When neutral Au_Sc (next to 6 Au, 2 Pt and 6 Sc) in orthorhombic Sc4PtAu3 [Pmmm] (32-atom simulation cell) is calculated with r2SCAN+SOC, the DOS within ~0.4 eV of EF is 0.573 states/eV per atom.
We ran r2SCAN on a neutral Fe-on-Co antisite in FeCo2Ga [P4/mmm] (32-atom cell) and found that its DOS within ~0.4 eV of EF is 0.491 states/eV per atom, its spin polarization near EF is -23.90 %, its net spin magnetic moment per cell is 43.38 μB and its highest spin magnetic moment among all atomic sites is 3.009 μB.
When Pd_Ni in tetragonal Hf2ZrNi [P4/mmm] (1 of 8 replaced) is calculated with HSEsol, the DOS within ~0.4 eV of EF is 0.721 states/eV per atom.
When Sb substituting for P (next to 2 Sc and 4 Zr) in ScZrP2 [P4/mmm] (1 in 16) is calculated with r2SCAN, the DOS within ~0.4 eV of EF is 0.324 states/eV per atom.